First-principles data

[r2SCAN] orthorhombic DyGaO3 in Pnma: average surface energy of the equilibrium crystal shape = 1.50 J/m², area fraction of the dominant facet family in the Wulff shape = 53 %, flatness of the minimum-surface-energy crystal shape = 1.01, Wulff shape elongation = 1.07, sphericity of the equilibrium crystal shape = 0.94, formation energy of a 5-nanometer particle = -2.899 eV/atom
[r2SCAN] rhombohedral Zr6Hg2C5 in R-3m: average surface energy of the equilibrium crystal shape = 1.34 J/m², area fraction of the dominant facet family in the Wulff shape = 60 %, flatness of the minimum-surface-energy crystal shape = 1.72, Wulff shape elongation = 1, sphericity of the equilibrium crystal shape = 0.81, formation energy of a 5-nanometer particle = -0.665 eV/atom
[PBEsol] trigonal Ti35N36 in P3m1: average surface energy of the equilibrium crystal shape = 1.74 J/m², area fraction of the dominant facet family in the Wulff shape = 61 %, flatness of the minimum-surface-energy crystal shape = 2.86, Wulff shape elongation = 1
[r2SCAN] LiAlSnTa2WO12 in P-421m: average surface energy of the equilibrium crystal shape = 0.62 J/m², area fraction of the dominant facet family in the Wulff shape = 62 %, flatness of the minimum-surface-energy crystal shape = 2.93, Wulff shape elongation = 1, sphericity of the equilibrium crystal shape = 0.72, formation energy of a 5-nanometer particle = -2.622 eV/atom
[r2SCAN] rhombohedral Li3Ti6B14 in R-3m: average surface energy of the equilibrium crystal shape = 0.89 J/m², area fraction of the dominant facet family in the Wulff shape = 81 %, flatness of the minimum-surface-energy crystal shape = 8.83, Wulff shape elongation = 1
[r2SCAN+rVV10] tetragonal BaLa5Te6 in P4/nmm: average surface energy of the equilibrium crystal shape = 0.47 J/m², area fraction of the dominant facet family in the Wulff shape = 54 %, flatness of the minimum-surface-energy crystal shape = 1.31, Wulff shape elongation = 1, sphericity of the equilibrium crystal shape = 0.80, formation energy of a 5-nanometer particle = -1.706 eV/atom
[r2SCAN] cubic ordered Zr0.5Ti0.5Co in Fm-3m: average surface energy of the equilibrium crystal shape = 2.11 J/m², flatness of the minimum-surface-energy crystal shape = 1, Wulff shape elongation = 1, sphericity of the equilibrium crystal shape = 0.93, formation energy of a 5-nanometer particle = -0.069 eV/atom
[PBEsol] Y4Cd3F18 in I-43m: average surface energy of the equilibrium crystal shape = 0.60 J/m², flatness of the minimum-surface-energy crystal shape = 1, Wulff shape elongation = 1, sphericity of the equilibrium crystal shape = 0.98, formation energy of a 5-nanometer particle = -3.326 eV/atom
[r2SCAN+rVV10] orthorhombic Ta49As6Se17 in Pmm2: average surface energy of the equilibrium crystal shape = 0.79 J/m², area fraction of the dominant facet family in the Wulff shape = 72 %, flatness of the minimum-surface-energy crystal shape = 4.92, Wulff shape elongation = 1.01, sphericity of the equilibrium crystal shape = 0.60, formation energy of a 5-nanometer particle = -0.291 eV/atom
[r2SCAN] orthorhombic Ta19O20 in Cmmm: average surface energy of the equilibrium crystal shape = 1.16 J/m², area fraction of the dominant facet family in the Wulff shape = 57 %, flatness of the minimum-surface-energy crystal shape = 2.71, Wulff shape elongation = 1.03, sphericity of the equilibrium crystal shape = 0.72, formation energy of a 5-nanometer particle = -2.069 eV/atom
[r2SCAN+rVV10] hcp Au in P63/mmc: average surface energy of the equilibrium crystal shape = 1.29 J/m², area fraction of the dominant facet family in the Wulff shape = 20 %, flatness of the minimum-surface-energy crystal shape = 1, Wulff shape elongation = 1.01, sphericity of the equilibrium crystal shape = 0.97, formation energy of a 5-nanometer particle = 0.177 eV/atom [expt.: Au (Fm-3m): mean surface energy = 1.35 J/m²]
[r2SCAN] tetragonal NaCaReO5 in P4/nmm: average surface energy of the equilibrium crystal shape = 0.35 J/m², area fraction of the dominant facet family in the Wulff shape = 53 %, flatness of the minimum-surface-energy crystal shape = 2.21, Wulff shape elongation = 1, sphericity of the equilibrium crystal shape = 0.83, formation energy of a 5-nanometer particle = -2.271 eV/atom
[r2SCAN] monoclinic Cs2Hf2O5 in C2/m: average surface energy of the equilibrium crystal shape = 0.50 J/m², area fraction of the dominant facet family in the Wulff shape = 45 %, flatness of the minimum-surface-energy crystal shape = 1.6, Wulff shape elongation = 1.39, sphericity of the equilibrium crystal shape = 0.82, formation energy of a 5-nanometer particle = -2.934 eV/atom
[r2SCAN] triclinic Bi3AsO6 in P-1: average surface energy of the equilibrium crystal shape = 0.23 J/m², area fraction of the dominant facet family in the Wulff shape = 30 %, flatness of the minimum-surface-energy crystal shape = 1.48, sphericity of the equilibrium crystal shape = 0.74
[r2SCAN+rVV10] BaTi3Sb4 in Fmmm: average surface energy of the equilibrium crystal shape = 0.64 J/m², area fraction of the dominant facet family in the Wulff shape = 62 %, flatness of the minimum-surface-energy crystal shape = 2.94, Wulff shape elongation = 1.06, sphericity of the equilibrium crystal shape = 0.74, formation energy of a 5-nanometer particle = -0.628 eV/atom
[r2SCAN+rVV10] cubic In3Ga3Al2As8 in I-43m: average surface energy of the equilibrium crystal shape = 0.80 J/m², area fraction of the dominant facet family in the Wulff shape = 100 %, flatness of the minimum-surface-energy crystal shape = 1, Wulff shape elongation = 1, sphericity of the equilibrium crystal shape = 0.90, formation energy of a 5-nanometer particle = -0.276 eV/atom